DFT results

Compound; Symmetry; System; Functional; Remark; Result
3C-SiC; F-43m; interstitial S, in the lowest form on its migration path; r2SCAN meta-GGA; "depends on the cell's size; not checked against measurements"; "lowest principal value of the force dipole tensor at defect charge q = 0 (positive when it dilates the crystal) 9.1 eV; intermediate eigenvalue of the elastic dipole tensor in charge state 0 (positive for lattice expansion) 17.0 eV; largest principal value of the elastic dipole tensor in charge state 0 (positive for lattice expansion) 52.2 eV"
ordered Hf₀.₅Zr₀.₅O₂; Pc; C_O-Mg_Hf, ordered phase of the alloy, minimum-energy defect configuration at each q; DD-r²SCAN; not checked against measurements; "lowest eigenvalue of the elastic dipole tensor in charge state -2, with the Fermi level at the VBM (positive for lattice expansion) -4.4 eV; intermediate principal component of the defect elastic dipole in charge state -2, Fermi energy at the valence-band maximum, positive for a defect that expands the host 15.7 eV; P1 in the -2 charge state for EF = Ev (elastic dipole principal values ordered P1 ≥ P2 ≥ P3, positive for dilatation of the crystal) 20.5 eV"
cubic yttrium oxide; -; Agᵢ center, in the energetically most favorable arrangement on its migration route; DFT (PBEsol); "a rival form or path lies close; not checked against measurements"; "lowest eigenvalue of the elastic dipole tensor in charge state +1, with the Fermi level at the VBM (positive for lattice expansion) 8.3 eV; intermediate principal component of the defect elastic dipole in charge state +1, Fermi energy at the valence-band maximum, positive for a defect that expands the host 12.5 eV; P1 in the +1 charge state for EF = Ev (elastic dipole principal values ordered P1 ≥ P2 ≥ P3, positive for dilatation of the crystal) 12.5 eV"
zinc blende gallium phosphide; -; Zn_Ga-Hᵢ, most favourable atomic arrangement for each defect charge; r2SCAN meta-GGA; "the pair may not be bound; not checked against measurements"; "lowest eigenvalue of the elastic dipole tensor in charge state -2, with the Fermi level at the VBM (positive for lattice expansion) 0.0 eV; intermediate principal component of the defect elastic dipole in charge state -2, Fermi energy at the valence-band maximum, positive for a defect that expands the host 1.9 eV; P1 in the -2 charge state for EF = Ev (elastic dipole principal values ordered P1 ≥ P2 ≥ P3, positive for dilatation of the crystal) 2.1 eV"
α-quartz silica; P3₂21; C_Si-Zr_Si, most favourable atomic arrangement for each defect charge; DD-r²SCAN; not checked against measurements; "lowest principal value of the force dipole tensor at defect charge q = 0 (positive when it dilates the crystal) -7.1 eV; intermediate eigenvalue of the elastic dipole tensor in charge state 0 (positive for lattice expansion) -2.4 eV; largest principal value of the elastic dipole tensor in charge state 0 (positive for lattice expansion) 6.5 eV"
rutile germanium dioxide; P4₂/mnm; Nb_Ge center, most favourable atomic arrangement for each defect charge; r2SCAN meta-GGA; not checked against measurements; "lowest eigenvalue of the elastic dipole tensor in charge state +1, with the Fermi level at the VBM (positive for lattice expansion) 10.0 eV; intermediate principal component of the defect elastic dipole in charge state +1, Fermi energy at the valence-band maximum, positive for a defect that expands the host 11.2 eV; P1 in the +1 charge state for EF = Ev (elastic dipole principal values ordered P1 ≥ P2 ≥ P3, positive for dilatation of the crystal) 14.9 eV"
m-zirconia; -; Al_Zr-Ga_Zr, most favourable atomic arrangement for each defect charge; HSE06 hybrid DFT; not checked against measurements; "lowest eigenvalue of the elastic dipole tensor in charge state -2, with the Fermi level at the VBM (positive for lattice expansion) -17.0 eV; intermediate principal component of the defect elastic dipole in charge state -2, Fermi energy at the valence-band maximum, positive for a defect that expands the host -5.6 eV; P1 in the -2 charge state for EF = Ev (elastic dipole principal values ordered P1 ≥ P2 ≥ P3, positive for dilatation of the crystal) -2.8 eV"
wurtzite AlN; P63mc; Be on Al's site next to Zr on Al's site, in its lowest form at each charge; r2SCAN meta-GGA; not checked against measurements; "lowest eigenvalue of the elastic dipole tensor in charge state -1, with the Fermi level at the VBM (positive for lattice expansion) -4.2 eV; intermediate principal component of the defect elastic dipole in charge state -1, Fermi energy at the valence-band maximum, positive for a defect that expands the host 11.9 eV; P1 in the -1 charge state for EF = Ev (elastic dipole principal values ordered P1 ≥ P2 ≥ P3, positive for dilatation of the crystal) 16.1 eV"
B4 zinc oxide; -; In_Zn-N_O, most favourable atomic arrangement for each defect charge; HSEsol; not checked against measurements; "lowest eigenvalue of the elastic dipole tensor in charge state +1, with the Fermi level at the VBM (positive for lattice expansion) 5.9 eV; intermediate principal component of the defect elastic dipole in charge state +1, Fermi energy at the valence-band maximum, positive for a defect that expands the host 10.6 eV; P1 in the +1 charge state for EF = Ev (elastic dipole principal values ordered P1 ≥ P2 ≥ P3, positive for dilatation of the crystal) 11.2 eV"